Simulation summary

DFT-PBEsol gives a single ruthenium adatom at the Mn-substituted A step (square microfacet) of Ru(0001), Mn in every third edge site (remark: the same calculation in r2SCAN+rVV10 missed its lab check on metal adatoms; the added element's arrangement is assumed) a step-foot adsorption energy, E<sub>ads</sub> = E(slab+atom) − E(slab) − E(atom) of -7.417 eV.